Simulation summary

Calculations on a sheet of LaBr2 in R3m (1 layer) with rev-vdW-DF2 yield an average nearest-neighbor distance of 3.042 Å, a thickness d from the bottommost to the topmost atom of 3.852 Å and a unit-cell parameter a of 4.079 Å.

Calculations on a thin film exposing the (110) face of AgInLaSr (thickness ~8 Å, Zn replacing the outermost In atoms) with PBEsol yield an average nearest-neighbor distance of 3.176 Å, a thickness d from the bottommost to the topmost atom of 5.793 Å and a nearest-neighbour distance from a substitution site to the rest of the slab of 3.104 Å.

Calculations on a two-dimensional (2D) nanosheet of I2Sr in R-3m, rhombohedral (3-layer) with HSE06+D3 yield an average nearest-neighbor distance of 3.294 Å, a thickness d from the bottommost to the topmost atom of 17.76 Å and an average layer-to-layer distance of 7.098 Å.

With r2SCAN, we obtain for the CoPtW(110) surface in Imm2, orthorhombic (slab thickness = 10.9 Å) an average nearest-neighbor distance of 2.524 Å, a slab thickness between the outermost nuclei of 8.768 Å and a smallest interatomic separation of 2.441 Å.

Calculations on the μ-Co7Ta6(10-11) surface (slab thickness = 12.3 Å) with r2SCAN yield an average nearest-neighbor distance of 2.470 Å, a slab thickness between the outermost nuclei of 11.60 Å and a smallest interatomic separation of 2.335 Å.

Calculations on the IrLi2Si3(10-10) surface in P63/mmc, hexagonal (slab thickness = 8.6 Å) with r2SCAN yield an average nearest-neighbor distance of 2.504 Å, a slab thickness between the outermost nuclei of 7.273 Å and a smallest interatomic separation of 2.346 Å.

With r2SCAN, we obtain for the FLaPRh(101) surface in P4/nmm, tetragonal (slab thickness = 10.7 Å) an average nearest-neighbor distance of 2.401 Å, a slab thickness between the outermost nuclei of 10.03 Å and a smallest interatomic separation of 2.205 Å.

With r2SCAN, we obtain for the (100) surface of BaAgCuSb2 in P4/nmm (7.1 Å film) an average nearest-neighbor distance of 2.848 Å, a slab thickness between the outermost nuclei of 5.139 Å and a smallest interatomic separation of 2.618 Å.

With HSE06, we obtain for the O6PoPtSr(11-20) surface in P312, trigonal (slab thickness = 8.1 Å) an average nearest-neighbor distance of 2.005 Å, a slab thickness between the outermost nuclei of 7.325 Å and a smallest interatomic separation of 1.854 Å.

Calculations on the GaIn4Te5(010) surface in Immm, orthorhombic (slab thickness = 12.3 Å) with r2SCAN yield an average nearest-neighbor distance of 2.999 Å, a slab thickness between the outermost nuclei of 9.999 Å and a smallest interatomic separation of 2.843 Å.

Calculations on the LaP2Pt2Sr(11-20) surface in P-3m1, trigonal (slab thickness = 8.3 Å) with r2SCAN yield an average nearest-neighbor distance of 2.580 Å, a slab thickness between the outermost nuclei of 6.391 Å and a smallest interatomic separation of 2.322 Å.

With r2SCAN, we obtain for the CrHf2N3(001) surface in Immm, orthorhombic (slab thickness = 13.8 Å) an average nearest-neighbor distance of 2.151 Å, a slab thickness between the outermost nuclei of 12.43 Å and a smallest interatomic separation of 2.031 Å.

With r2SCAN, we obtain for the Co6FeMn5(010) surface in Cmmm, orthorhombic (slab thickness = 17.9 Å) an average nearest-neighbor distance of 2.449 Å, a slab thickness between the outermost nuclei of 16.16 Å and a smallest interatomic separation of 2.432 Å.

Calculations on the MnMoP2(11-20) surface in P63/mmc, hexagonal (slab thickness = 6.4 Å) with PBEsol yield an average nearest-neighbor distance of 2.214 Å, a slab thickness between the outermost nuclei of 5.125 Å and a smallest interatomic separation of 2.109 Å.

Calculations on the (11-20) surface of TiMoC in R3m (6.0 Å film) with r2SCAN yield an average nearest-neighbor distance of 2.038 Å, a slab thickness between the outermost nuclei of 4.580 Å and a smallest interatomic separation of 2.012 Å.

Calculations on the AlCu2InTe4(100) surface in I-42m, tetragonal (slab thickness = 6.1 Å) with HSE06 yield an average nearest-neighbor distance of 2.594 Å, a slab thickness between the outermost nuclei of 5.787 Å and a smallest interatomic separation of 2.502 Å.

Calculations on a thin film exposing the (100) face of Al2Ni (around 13 Å thick, {111} surface in the parent cubic setting, substitutional In on the outermost Al sites) with PBEsol (remark: doubtful: the cells may differ in a second way, such as a distortion that only some of them made, so their differences needn't come from the stated change) yield an average nearest-neighbor distance of 2.520 Å, a thickness d from the bottommost to the topmost atom of 12.48 Å and a nearest-neighbour distance from a substitution site to the rest of the slab of 2.911 Å.

Calculations on the Al3CoNb2(10-10) surface in P63/mmc, hexagonal (slab thickness = 4.4 Å) with r2SCAN yield an average nearest-neighbor distance of 2.498 Å, a slab thickness between the outermost nuclei of 2.947 Å and a smallest interatomic separation of 2.436 Å.

Calculations on the (11-20) surface of CsYbS2 in R-3m (4.0 Å film) with HSE06 yield an average nearest-neighbor distance of 2.814 Å, a slab thickness between the outermost nuclei of 2.877 Å and a smallest interatomic separation of 2.549 Å.

Calculations on the Ni2RhSc3(110) surface in P4/mmm, tetragonal (slab thickness = 6.6 Å) with r2SCAN yield an average nearest-neighbor distance of 2.653 Å, a slab thickness between the outermost nuclei of 4.591 Å and a smallest interatomic separation of 2.543 Å.

With PBEsol, we obtain for a thin film exposing the (100) face of BaCoNiP2 (thickness ~8 Å, Sr replacing the outermost Ba atoms) an average nearest-neighbor distance of 2.355 Å, a thickness d from the bottommost to the topmost atom of 6.076 Å and a nearest-neighbour distance from a substitution site to the rest of the slab of 3.162 Å.

Calculations on the FOSm(100) surface in Pnma, orthorhombic (slab thickness = 6.1 Å) with PBEsol yield an average nearest-neighbor distance of 2.233 Å, a slab thickness between the outermost nuclei of 7.549 Å and a smallest interatomic separation of 2.163 Å.

Calculations on a two-dimensional (2D) nanosheet of FGaS in R3m, rhombohedral (1L) with r2SCAN+D3(BJ) yield an average nearest-neighbor distance of 1.916 Å, a thickness d from the bottommost to the topmost atom of 2.703 Å and a unit-cell parameter a of 3.620 Å.

With HSE06, we obtain for the BiCsSTe(11-20) surface in R3m, rhombohedral (slab thickness = 13.0 Å) an average nearest-neighbor distance of 2.879 Å, a slab thickness between the outermost nuclei of 12.44 Å and a smallest interatomic separation of 2.532 Å.

Calculations on the (11-20) surface of ScCu4P2 in R-3m (7.8 Å film) with r2SCAN yield an average nearest-neighbor distance of 2.354 Å, a slab thickness between the outermost nuclei of 6.078 Å and a smallest interatomic separation of 2.270 Å.

With HSE06, we obtain for the TeZn(010) surface in Pmmn, orthorhombic (slab thickness = 13.2 Å) an average nearest-neighbor distance of 2.635 Å, a slab thickness between the outermost nuclei of 11.15 Å and a smallest interatomic separation of 2.602 Å.

Calculations on the CaGe2LaPd4(11-20) surface in P-6m2, hexagonal (slab thickness = 4.3 Å) with r2SCAN yield an average nearest-neighbor distance of 2.533 Å, a slab thickness between the outermost nuclei of 2.452 Å and a smallest interatomic separation of 2.435 Å.

With r2SCAN, we obtain for the MgPt2Sn3Sr2(010) surface in Cm, monoclinic (slab thickness = 11.1 Å) an average nearest-neighbor distance of 2.807 Å, a slab thickness between the outermost nuclei of 9.354 Å and a smallest interatomic separation of 2.632 Å.

With r2SCAN, we obtain for the (100) surface of CaZn2GaAl in I-4m2 (8.1 Å film) an average nearest-neighbor distance of 2.642 Å, a slab thickness between the outermost nuclei of 6.470 Å and a smallest interatomic separation of 2.434 Å.

With r2SCAN, we obtain for the NiSeSi(100) surface in Pca21, orthorhombic (slab thickness = 8.5 Å) an average nearest-neighbor distance of 2.248 Å, a slab thickness between the outermost nuclei of 7.129 Å and a smallest interatomic separation of 2.138 Å.

With r2SCAN, we obtain for the CoGa2(100) surface in I4/mmm, tetragonal (slab thickness = 4.0 Å) an average nearest-neighbor distance of 2.355 Å, a slab thickness between the outermost nuclei of 2.684 Å and a smallest interatomic separation of 2.304 Å.

Calculations on the N3WY(010) surface in Pmc21, orthorhombic (slab thickness = 17.7 Å) with HSE06 yield an average nearest-neighbor distance of 1.935 Å, a slab thickness between the outermost nuclei of 16.29 Å and a smallest interatomic separation of 1.790 Å.